Calculations on BaAlGa2Si [I4mm] with MS2 (remark: doubtful: it includes the strain energy of another functional's geometry) yield an enthalpy of mixing ΔH_mix from the I4mm end members BaGa3Si and BaAl3Si of 14.38 meV per atom.